DFT results

crystal  space group  system  theory  remark  result
tetragonal La2Pt2Pd4B  I4/mmm  nickel dopant on a platinum site, on 1 of 8 sublattice sites  MACE-MPA-0 (machine-learned potential)  -  substitution energy 1.04 eV
orthorhombic Au2Cu3Zn3  Pmmm  cadmium dopant on a copper site (next to 4 Au, 4 Cu and 4 Zn), on 1 of 12 sublattice sites  BEEF-vdW  doubtful: it includes the strain energy of another functional's geometry  substitution energy 0.25 eV
orthorhombic PbO  P2_12_12_1  (001) facet, slab thickness = 13.0 Å  HISS  doubtful: it includes the strain energy of another functional's geometry  surface energy 0.24 J/m²
tetragonal TiPd12Sn3  P4/mmm  antimony dopant on a tin site (site 2 of 2), on 1 of 6 sublattice sites  r2SCAN+D3(BJ)+SOC  doubtful: it includes the strain energy of another functional's geometry  substitution energy 0.51 eV